At the DFT (r2SCAN) level, trigonal NTi$_6$Zn$_2$ (#164) (no spin) shows a volume of 14.7 Å³ per atom.